Calculations on a neutral N vacancy (next to 3 Nb and 2 Ta) in TaNbN2 (space group P321) (36-atom cell, from the pure elements) with DFT (PBEsol) yield a formation energy E<sub>f</sub> of 3.49 eV.